Within PBEsol, ST12 Ge is found to have a bulk modulus B0 of 60 GPa. As measured, Ge (P43212) has a bulk modulus of 76 GPa (Ge-III, st12, pressure derivative fixed at 5, compression).